formula  space group  system  method  ⟨ε_⊥⟩ [%]
Cd1 Mg4 O6 Zn1  No. 164  -1% axial strain in the [11-20] direction  PBEsol  0.247
MoTiSe3Te  P21/m  -0.5% uniaxial strain along [100]  rev-vdW-DF2  0.206